Formula  Symmetry  Functional  Formation energy from the elements [eV/atom]  expt.
rock-salt HRb  Fm-3m  r2SCAN meta-GGA  -0.26  formation enthalpy = -52.3 kJ/mol (single crystal, 298 K)
AlO8Te2V  P21/c  PBE+U  -2.05  -